Calculated properties

germanium monosulfide [R3m, #160], (0001) biaxial strain, ε = -0.75%
functional: GW (G0W0@PBE)
remark: doubtful: the step to a band edge, which was taken from another method's bands, may not hold here
theoretical band gap: 0.25 eV
experiment: unstrained GeS (Pnma): band gap 1.8 eV (300 K)

Ru2CoNiSi8 [P2/m, #10], external pressure of 1.5 GPa
functional: PBE
density of states within about 0.4 eV of the Fermi level: 0.381 states/eV per atom

IrAg [P-6m2, #187], same cell size and shape as CoAg
functional: PBE
theoretical band gap: 0.00 eV

MgCdZn2O4 [Amm2, #38], (001) biaxial strain, ε = -1.2%
functional: PBE
hole mass (harmonic mean over directions): 0.515 m_e
energy relative to the unstrained cell: 2.281 meV/atom
mean in-plane stress, positive in tension: -2.106 GPa

tetragonal BiOCl [P4/nmm], +4.5% uniaxial strain along [110], other dimensions held
functional: PBE+D3(BJ)
theoretical smallest direct gap: 2.575 eV
experiment: unstrained BiOCl (P4/nmm): smallest direct gap 3.5 eV (298 K, optical absorption)

GaAl3N4 [Pm, #6], Pm-ordered, unlike-pair fraction 42%
functional: PBE
density: 3.932 g/cm³
mean distance to the nearest neighbour: 1.908 Å

LiInSnO4 [Pmc21]
functional: r2SCAN
remark: doubtful
hole mass (harmonic mean over directions): 2.976 m_e

rock-salt KCl [Fm-3m]
functional: PBEsol
lattice constant a: 6.249 Å
density: 2.030 g/cm³
mean distance to the nearest neighbour: 3.124 Å
experiment: a = 6.3 Å (298 K), density 1.99 g/cm³ (sylvite, specific gravity)

EuSrAsI [R3m, #160], +4.5% shear deformation between [1-100] and [0001]
functional: WC
net moment: 1.75 μB per atom

Hf2Ta3C5 [R-3m, #166], uniaxially strained by -1% along [1-100]
functional: RPBE
density of states within about 0.2 eV of the Fermi level: 0.255 states/eV per atom
energy relative to the unstrained cell: 1.918 meV/atom
uniaxial stress, positive in tension: -5.099 GPa

Ge2SSe [Pmn21, #31]
functional: LDA
remark: doubtful: it includes the strain energy of another functional's geometry
energy of formation: -0.27 eV per atom

TaNbO5 [P2/m, #10], (001) biaxial strain, ε = +1.5%
functional: PBE
remark: doubtful
mean electron mass: 0.62 electron masses